Task: estimate the DFT-r2SCAN result for neutral Mn(Ni) in Mn3Fe3Ni intermetallic (R3m, No. 160) (relative to the pure elements, supercell of 28 atoms) (remark: doubtful: the cell may not be fully relaxed).
Answer: E_form 1.1 eV

Task: estimate the DFT-PBEsol result for neutral V(O) in calcium copper oxide CaCu6O8 (Fm-3m, No. 225) (relative to the pure elements, supercell of 30 atoms).
Answer: E_form 2.1 eV

Task: estimate the DFT-r2SCAN result for neutral O(i) in nickel zinc germanide Ni6Zn2Ge (P-62m, No. 189) (relative to the pure elements, supercell of 27 atoms).
Answer: E_form 0.3 eV

Q: What does DFT-PBEsol give for neutral V(Ti) in TiCoAl5 intermetallic (P4/mmm, No. 123) (relative to the pure elements, supercell of 28 atoms)?
A: The E_form is 1.6 eV.

Q: What does DFT-PBEsol give for neutral V(Sr) in SrPd2Ga3 intermetallic (P6/mmm, No. 191) (relative to the pure elements, supercell of 36 atoms)?
A: The E_form is 3.3 eV.

Q: What does PET-OMat-S (machine-learned potential) give for neutral V(Pd) in Pd3In intermetallic (P63/mmc, No. 194) (palladium-rich, 24 atoms/cell)?
A: The E_form is 1.1 eV.

Task: estimate the BEEF-vdW result for neutral Sc(Ga) in Sc2CuGa2 intermetallic (P4/mbm, No. 127) (relative to the pure elements, supercell of 30 atoms) (remark: doubtful: it includes the strain energy of another functional's geometry).
Answer: E_form 1.7 eV

Q: What does DFT-r2SCAN give for neutral V(Sc) (11-fold site) in scandium copper telluride Sc6CuTe2 (P-62m, No. 189) (relative to the pure elements, supercell of 27 atoms)?
A: The E_form is 1.7 eV.

Task: estimate the vdW-DF-cx result for a neutral P-on-N antisite (site 5 of 5) in Ga5AlN5P (Cm) (36-atom cell, from the pure elements) (remark: doubtful: it includes the strain energy of another functional's geometry).
Answer: E_form 2.4 eV

Task: estimate the PET-MAD-S 1.6 (machine-learned potential) result for neutral V(Se) (site 3 of 4) in SnGeSe4 (Pc, No. 7) (relative to the pure elements, supercell of 36 atoms).
Answer: E_form 1.3 eV

Task: estimate the DFT-r2SCAN result for a neutral Ru vacancy in Ba3RuN3 (P63/m) (28-atom cell, from the pure elements).
Answer: E_form 3.1 eV

Task: estimate the r2SCAN+rVV10 result for a neutral Se vacancy (site 7 of 9) in Sn2Pt3SSe9 (P3m1) (45-atom cell, from the pure elements) (remark: doubtful: it includes the strain energy of another functional's geometry).
Answer: E_form 1.5 eV